the Sc-Ag-Mg-Al compound Sc4Ag2MgAl (No. 166) was studied in BLYP (remark: doubtful: it includes the strain energy of another functional's geometry), where its ΔEf equals -0.27 eV per atom.
the hafnium zirconium palladium sulfide HfZrPdS6 (No. 1) was studied in r²SCAN+D3(BJ), where its hole eff. mass (directional harmonic avg.) equals 0.986 m_e.
SnSi4CGe4 (No. 119) was studied in TM (remark: doubtful: it includes the strain energy of another functional's geometry), where its ΔEf equals 0.26 eV per atom.
Ag2Sb2MnS6 (C2/m) was studied in PBEsol, where its magnetic moment per atom equals 0.30 μB per atom.
Mg3Zn3S5Se (No. 1) (+1.2% uniaxial strain parallel to [100]) was studied in HSE06, where its maximum first-shell bond length around magnesium equals 2.568 Å and its mean transverse normal strain equals -0.391 %.
tetragonal AISe (under uniaxial strain of +2.4% in the [001] direction, other dimensions fixed) was studied in HSE06, where its calculated energy band gap equals 0.97 eV. Measurements on unstrained AgInSe2 (chalcopyrite, I-42d) find a band gap of 1.25 eV.
Within optB88-vdW, C10H6O6 (C2/c) (at 6 GPa) is found to have an electron effective mass m* of 2.01 m_e.
the cerium copper oxide Ce2CuO4 (No. 139) was studied in r²SCAN, where its atomic volume equals 13.4 Å^3/atom.
Within PET-OMat-S (machine-learned potential), the Sr-Ca-Pt-Pd compound SrCa3Pt2Pd (No. 166) (ordered R-3m structure with 50% unlike-atom pairs) is found to have a ΔEf of -0.75 eV per atom.
Within PBEsol, Ba2Al2P2O (No. 139) is found to have a DOS near EF (about ±0.2 eV) of 0.399 states/eV per atom.
Ba3Mg6Pt3Ag2Au (No. 42) (+3% biaxial (010) strain at constant perpendicular cell length) was studied in PBEsol, where its calculated energy band gap equals 0.00 eV.
tin(II) oxide (SnO) (No. 29) (under uniaxial strain of +3% in the [100] direction, other dimensions fixed) was studied in r²SCAN+rVV10, where its hole eff. mass (directional harmonic avg.) equals 0.852 m_e, its median of the optical transition energies equals 4.557 eV, its strain energy Es equals 2.246 meV/atom and its uniaxial stress (tension positive) equals 1.517 GPa.
ordered BeZnS0.5Te1.5 (No. 25) (2 GPa) was studied in mBJ, where its electron effective mass m* equals 0.46 m_e.
RbNa2VO4 (I-42m) (on the lattice of KNa2VO4) was studied in PBEsol (remark: doubtful), where its hole eff. mass (directional harmonic avg.) equals 3.248 m_e.
hexagonal La2O2S (P-3m1) was studied in HSEsol, where its calculated lowest direct bandgap equals 4.404 eV.
Within mTASK, ordered W0.5Mo0.5Se0.75Te1.25 (No. 8) (2 GPa) is found to have a calculated energy band gap of 1.02 eV.